{"formula": "C3H9ClGe", "sg": "P2_1/m", "case": "in the C3H9ClSi lattice", "xc": "LDA", "computed direct band gap [eV]": 5.304}
{"formula": "HfSn3SSe7", "sg": "Cm", "case": "uniaxial strain ε = +0.5% along [010]", "xc": "HSE06", "computed direct band gap [eV]": 0.999}
{"formula": "titanium orthosilicate", "sg": "I4_1/a", "case": "+4.5% strain along [110], no Poisson relaxation", "xc": "r2SCAN", "computed direct band gap [eV]": 2.666}
{"formula": "Pb2SnHg2S5", "sg": "R3m", "xc": "HSE06", "computed direct band gap [eV]": 0.839}